Calculated properties

formula, symmetry, functional, density [g/cm³], mean distance to the nearest neighbour [Å], lattice constant a [Å], mean distance from the Ti site to its 4 nearest neighbours [Å]
Ti3SiGe4, P-43m, PBEsol, 4.055, 2.445, 5.742, 2.515